We ran HSE06 ΔSCF on a C atom (bonded to 1 H at 1.08 Å and 3 Si at 1.86 to 1.87 Å; bonded to the added H; 3.9 Å into the 4H-SiC from the interface at the Si face (0001) of 4H-SiC) at a Si vacancy with added 3 H (charge 0; spin moment 1 μB; 3.1 Å into the 4H-SiC from the interface at the Si face (0001) of 4H-SiC) in a stack of SiO₂ on the {0001} faces of 4H-SiC (remark: atoms' shifts narrowly missed their lab check; one small model of the interface; the mean of any spin-split line) and found that its ΔEB(C 1s) relative to the same atom in the defect-free system is 0.01 eV.
When a C atom (bonded to 3 H and O; C-O 1.44 Å; one of 2 alike) of intact adsorbed SiPh(OMe)3 on dried a-SiO₂ with strained, exposed Si atoms and 1.4 free OH groups per nm² (coverage 0.69 per nm²) is calculated with PBEsol ΔSCF on r2SCAN+rVV10 geometries (remark: not checked against measurements; one small patch, and a learned potential made the glass; the surface is metastable, as it has a lower form; at best metastable, as a reacted form is lower), the carbon 1s core-level binding-energy shift relative to C bonded to 3 H and O in gaseous C6H5Si(OCH3)3 is 0.12 eV.
We ran r2SCAN ΔSCF on r2SCAN+rVV10 geometries on a C atom (bonded to H, 2 C and Ru; one of 7 alike) of intact adsorbed Ru(EtCp)2 on fluorinated monoclinic HfO₂(001) with 7.6 × 10¹⁴ bridging F atoms/cm² (coverage 0.95 per nm²) (remark: not checked against measurements; one of several forms of this termination; the surface is metastable, as it has a lower form) and found that its core-level C 1s binding-energy shift (relative to C bonded to H, 2 C and Ru in gaseous Ru(EtCp)2, a mean over 7 such atoms) is 0.12 eV, its initial-state part of the C 1s shift (relative to C bonded to H, 2 C and Ru in gaseous Ru(EtCp)2, a mean over 7 such atoms) is 0.88 eV and its final-state (screening) part of the C 1s shift (relative to C bonded to H, 2 C and Ru in gaseous Ru(EtCp)2, a mean over 7 such atoms) is -0.76 eV.